compound  space group  case  method  remark  result
BeHgGeSe4  I-4, No. 82  neutral germanium-on-beryllium antisite, 35-atom supercell, referenced to the pure elements  DFT (PBEsol)  -  defect formation energy 1.9 eV
La2GeI2  -  2D sheet  DFT (PBEsol)  -  conduction band minimum below the vacuum level 4.5 eV
NbPd2  I4/mmm, No. 139  (110) slab, 11.8 Å thick film  r2SCAN meta-GGA  -  average distance from each atom to its closest neighbor 2.690 Å; geometric slab thickness excluding atomic radii 9.396 Å; shortest interatomic distance 2.658 Å
Pt3Au2  -  film, in (0001) orientation,, film thickness ~12 Å, {111}-oriented with respect to the parent cubic axes  r2SCAN meta-GGA  -  DOS within ~0.2 eV of EF 0.756 states/eV per atom
CdZnO2  I-42d, No. 122  copper substitutional on zinc, substitution level 1/8  HSE06 hybrid DFT  doubtful: it includes the strain energy of another functional's geometry  substitution energy 2.4 eV
Mg2AlGa3O8  R-3m, No. 166  -  DFT (PBEsol)  -  formation enthalpy -2.5 eV atom⁻¹
Ru3Te8  R-3, No. 148  neutral interstitial oxygen, supercell size: 33 atoms, chemical potential limit: Ru-rich  r2SCAN+rVV10  -  defect formation energy -0.8 eV
BaIr2Sn2  P4/nmm, No. 129  (100) slab, 9.1 Å thick film  DFT (PBEsol)  -  E_vac − EF 3.7 eV
Ca2Cu4Si3P  P4mm, No. 99  -  r2SCAN+D4  -  DOS within ~0.4 eV of EF 0.246 states/eV per atom
Ta2NbWC3  R3m, No. 160  neutral tungsten-on-tantalum antisite (3-fold site), 28-atom supercell, referenced to the pure elements  MS-B86bl  doubtful: it includes the strain energy of another functional's geometry  defect formation energy 0.8 eV
YIr5  P6/mmm  -  MACE-MPA-0 (machine-learned potential)  -  bulk modulus 239 GPa
Sr2Pt3Zn6  -  film, in (10-10) orientation,, around 13 Å in thickness, indices relative to the ordered structure's axes  HSE06 hybrid DFT  -  calculated band gap 0.0 eV